{"formula": "HgCdSeTe(11-20) surface", "sg": "P3m1, No. 156", "case": "9.1 Å slab", "xc": "PBE0+D4", "electron affinity [eV]": 3.91}
{"formula": "InAs", "case": "(110) film, about 9 Å thick", "xc": "PBE+D3(BJ)", "electron affinity [eV]": 4.00}
{"formula": "SnGeSeTe", "sg": "Pm", "case": "sheet, 2 layers", "xc": "HSE06@PBE", "remark": "doubtful", "electron affinity [eV]": 3.29}
{"formula": "B1 lithium chloride(110) surface", "case": "9.0 Å slab", "xc": "rSCAN", "electron affinity [eV]": 1.27}
{"formula": "SnO2 (stannic oxide)", "sg": "P3221, No. 154", "case": "(0001) surface plane, 8.5 Å slab", "xc": "PBE+D3", "electron affinity [eV]": 5.63, "observed": "SnO2 (P42/mnm): electron affinity 4.8 eV"}
{"formula": "GeTiO4(100) surface", "sg": "Cmmm, No. 65", "case": "9.6 Å slab", "xc": "DFT-LDA", "electron affinity [eV]": 6.85}
{"formula": "LuYLa2O6(11-20) surface", "sg": "P3m1, No. 156", "case": "7.6 Å slab", "xc": "DFT (PBE)", "electron affinity [eV]": 1.39}
{"formula": "Zn4ScNaN4(100) surface", "sg": "P2/m, No. 10", "case": "17.3 Å slab", "xc": "PBE0", "electron affinity [eV]": 1.77}
{"formula": "4H-germanium(0001) surface", "sg": "P63/mmc, No. 194", "case": "H-passivated thin film, t = 13.1 Å", "xc": "vdW-DF-C09", "electron affinity [eV]": 4.02}
{"formula": "SiGe", "sg": "Iba2", "case": "(100) surface, 13.5 Å film, hydrogen-capped", "xc": "r2SCAN meta-GGA", "electron affinity [eV]": 4.18}
{"formula": "Sn2GeSeTe2(11-20) surface", "sg": "P3m1, No. 156", "case": "4.3 Å slab", "xc": "DFT (PBEsol)", "electron affinity [eV]": 3.88}
{"formula": "PtSnS4", "case": "two-dimensional structure", "xc": "r2SCAN meta-GGA", "electron affinity [eV]": 4.93}
{"formula": "Sn4S5Se3", "sg": "Pm, No. 6", "case": "two-dimensional structure, layer count 1", "xc": "PBE+D3(BJ)", "remark": "doubtful", "electron affinity [eV]": 5.14}
{"formula": "MgO", "sg": "Fm-3m", "case": "(001) surface, 6.2 Å film", "xc": "HSE06@PBE", "electron affinity [eV]": 1.37, "observed": "MgO (rocksalt, Fm-3m): electron affinity 0.85 eV (300 K)"}
{"formula": "Ga2NAs", "sg": "P3m1", "case": "(11-20) surface, 7.3 Å film", "xc": "rSCAN", "electron affinity [eV]": 4.51}
{"formula": "BiSbSe2Te", "case": "two-dimensional structure", "xc": "DFT (PBE)", "electron affinity [eV]": 4.83}
{"formula": "CsGeBr2Cl(010) surface", "sg": "Cm, No. 8", "case": "8.0 Å slab", "xc": "DFT (PBE)", "electron affinity [eV]": 2.98}
{"formula": "BaSnS2", "sg": "P21/c", "case": "(010) surface, 11.9 Å film", "xc": "AM05", "electron affinity [eV]": 1.56}
{"formula": "GaAlTe2", "case": "two-dimensional structure", "xc": "r2SCAN+rVV10", "electron affinity [eV]": 3.56}
{"formula": "ZnMgO2(11-20) surface", "sg": "R-3m, No. 166", "case": "9.0 Å slab", "xc": "DFT (PBEsol)", "electron affinity [eV]": 3.73}
{"formula": "Sn3STe2(10-10) surface", "sg": "P-3m1, No. 164", "case": "7.5 Å slab", "xc": "DFT (PBEsol)", "electron affinity [eV]": 4.45}
{"formula": "Ga4P2AsSb(010) surface", "sg": "Cm, No. 8", "case": "6.0 Å slab", "xc": "DFT-LDA", "electron affinity [eV]": 5.06}
{"formula": "MnBi2Se2Te2", "sg": "R3m", "case": "sheet, 2 layers", "xc": "r2SCAN+rVV10", "remark": "doubtful", "electron affinity [eV]": 3.85}
{"formula": "In2GaN3", "sg": "P3m1", "case": "(11-20) surface, 6.8 Å film", "xc": "PBE+D3(BJ)", "electron affinity [eV]": 4.53}